Computed values

GGA-PBEsol predicts that Mg3F2Br4 (space group I4/mmm) (remark: doubtful: it includes the strain energy of another functional's geometry) has a ΔHf of -2.11 eV atom⁻¹.
LDA predicts that the rubidium yttrium tin oxide RbYSn2O6 (space group I-42m) (remark: doubtful: it includes the strain energy of another functional's geometry) has a ΔHf of -2.25 eV atom⁻¹.
PBE+U predicts that the mercury cobalt fluoride HgCoF5 (space group P21/c) has a ΔHf of -1.98 eV atom⁻¹.
SevenNet-l3i5 (machine-learned potential) gives Cu2InAlS4 (space group P-3m1) a ΔHf of -0.52 eV atom⁻¹.
vdW-DF-cx predicts that NbMoSe2Te2 (space group P3m1) (remark: doubtful: it includes the strain energy of another functional's geometry) has a ΔHf of -0.51 eV atom⁻¹.
PBEsol+SOC gives TiNbAl6 (space group Cmmm) (remark: doubtful: it includes the strain energy of another functional's geometry) a ΔHf of -0.42 eV atom⁻¹.
PET-OMAD-S (machine-learned potential) gives the palladium silicide PdSi4 (space group Ccce) a ΔHf of -0.11 eV atom⁻¹.
PBE+U predicts that the potassium palladium cobalt oxide K3PdCoO4 (space group Cmcm) has a ΔHf of -1.47 eV atom⁻¹.
GGA-PBE predicts that Ag2PbGeS4 (space group Aem2) (remark: doubtful: it includes the strain energy of another functional's geometry) has a ΔHf of -0.19 eV atom⁻¹. Experimentally, Ag2PbGeS4 (phase not stated) has a formation enthalpy of -303.6 kJ/mol, or -0.3933 eV/atom (298 K, saturated solid solution based on the compound, extrapolated from 240-290 C, EMF).
SevenNet-0 (machine-learned potential) predicts that GeSi2O6 (space group C222) has a ΔHf of -2.42 eV atom⁻¹.
GGA-PBEsol predicts that Cs2BiSbO4 (space group C2) (C2 order with 33% unlike pairs) has a ΔHf of -1.49 eV atom⁻¹.
GGA-PBEsol gives cubic tantalum nitride a ΔHf of -1.06 eV atom⁻¹. Experiment gives TaN (hexagonal) a formation enthalpy of -251 kJ/mol (298 K).
r²SCAN predicts that WSeO6 (space group P4/mmm) (remark: doubtful: it includes the strain energy of another functional's geometry) has a ΔHf of -1.07 eV atom⁻¹.
PET-MAD-S 1.6 (machine-learned potential) predicts that GeSc4Te7 (space group P-3m1) (remark: doubtful: it includes the strain energy of another functional's geometry) has a ΔHf of -1.16 eV atom⁻¹.
PBEsol+D3 predicts that the barium gallium nitride Ba6GaN5 (space group P63/mcm) (remark: doubtful: it includes the strain energy of another functional's geometry) has a ΔHf of -0.83 eV atom⁻¹.
SevenNet-0 (machine-learned potential) gives Sc3Si2N3O4 (space group I-4m2) a ΔHf of -2.10 eV atom⁻¹.
LDA gives h-BN-type magnesium oxide (initial symmetry P63/mmc) a ΔHf of -3.05 eV atom⁻¹. When MgO (periclase, Fm-3m) is measured, the formation enthalpy is -143.84 kcal/mol.
GGA-PBEsol gives the gold indium chromium sulfide AuInCr4S8 (space group F-43m) (FM spin arrangement) a ΔHf of -0.64 eV atom⁻¹.
r²SCAN gives the silver copper tantalum sulfide AgCuTa2S6 (space group Cmmm) a ΔHf of -0.51 eV atom⁻¹.
PET-OMat-S (machine-learned potential) gives FeCo4Ni3 (space group P3m1) a ΔHf of 0.02 eV atom⁻¹.
GGA-PBE gives Zn2SnGeO6 (space group R3) a ΔHf of -1.49 eV atom⁻¹.
AM05 predicts that NbTaC2 (space group P4/mmm) has a ΔHf of -0.67 eV atom⁻¹.
r²SCAN predicts that the cadmium mercury zinc telluride Cd2Hg3ZnTe6 (space group P3m1) (ordered P3m1 structure with 30% unlike-atom pairs) has a ΔHf of -0.36 eV atom⁻¹.
LDA predicts that In3BP4 (space group P-43m) has a ΔHf of -0.07 eV atom⁻¹.
revTPSS predicts that ordered HgS0.25Se0.75 (space group P3m1) (remark: doubtful: it includes the strain energy of another functional's geometry) has a ΔHf of -0.13 eV atom⁻¹.
optB88-vdW gives MoAg intermetallic (space group Cmmm) a ΔHf of 0.50 eV atom⁻¹.
PBE+D3(BJ) gives Ga4P2AsSb (space group R3m) (remark: doubtful: it includes the strain energy of another functional's geometry) a ΔHf of -0.24 eV atom⁻¹.
r2SCAN+rVV10 predicts that molybdenum phosphide (space group P63/mmc) (remark: doubtful: it includes the strain energy of another functional's geometry) has a ΔHf of -0.65 eV atom⁻¹.
PBE+D3(BJ) gives the lithium silver selenide LiAgSe (space group F-43m) a ΔHf of -0.65 eV atom⁻¹.
PBE+U gives Eu2Ag2Cd intermetallic (space group P4/mbm) a ΔHf of -0.32 eV atom⁻¹.
GGA-PBE gives Ag6AlSb (space group Pmm2) a ΔHf of -0.01 eV atom⁻¹.
GGA-PBE gives VCu6Sn6 (space group Cmmm) a ΔHf of 0.13 eV atom⁻¹.